{"compound": "SiGe", "space_group": "Pmma", "method": "Tersoff (force field)", "energy relative to the P4322 ordering [meV/atom]": -0.167}